Computed values

compound	case	functional	remark	energy relative to the polar Pca21 film [meV per formula unit]
Sc-doped antipolar orthorhombic Pbca ZrO2 with 6.25% Sc on the cation sites and 1.56% charge-compensating O vacancies on the O sites	Zr30Sc2O63 SQS supercell, one configuration, matched to the polar phase's (111) plane at -2% biaxial strain, own lowest-energy orientation	r²SCAN	not checked against measurements	-12.0
t-ZrO2 (P42/nmc)	film constrained in plane to the (001) net of the polar phase, biaxially strained by -3%, in its own energetically favored orientation	r2SCAN+rVV10	this method missed its lab check	-11.4
polar orthorhombic (Pca21) HfO2 with Al on 6.25% of the cation sites and compensating vacancies on 1.56% of the O sites	clamped to the polar phase's (001) plane at -1% biaxial strain, in its own lowest orientation, one quasi-random Hf30Al2O63 cell	r2SCAN+rVV10	not checked against measurements	0.0
Pbcn-phase HfO2	film constrained in plane to the (001) net of the polar phase, biaxially strained by +2%, in its own energetically favored orientation	LDA	not checked against measurements	169.2
germanium-doped Hf0.5Zr0.5O2, antipolar orthorhombic phase (Pbca), dopant concentration 6.25% of cation sites	Hf15Zr15Ge2O64 SQS supercell, one configuration, matched to the polar phase's (111) plane at 0% biaxial strain, own lowest-energy orientation	r2SCAN+rVV10	not checked against measurements	13.4
P21/c monoclinic phase of HfO2 with Ti dopants occupying 6.25% of cation sites	Hf30Ti2O64 SQS supercell, one configuration, matched to the polar phase's (001) plane at -3% biaxial strain, own lowest-energy orientation	LDA	not checked against measurements	-47.4
antipolar orthorhombic (Pbca) HfO2 with Ca on 3.12% of the cation sites and compensating vacancies on 1.56% of the O sites	clamped to the polar phase's (001) plane at +3% biaxial strain, in its own lowest orientation, one quasi-random Hf31CaO63 cell	r2SCAN+rVV10	not checked against measurements	-37.6
vacancy-compensated Y-doped Pca2₁ ZrO2, Y on 6.25% of cation sites and vacancies on 1.56% of O sites	Zr30Y2O63 SQS supercell, one configuration, matched to the polar phase's (111) plane at -2% biaxial strain, own lowest-energy orientation	r2SCAN+rVV10	not checked against measurements	-0.6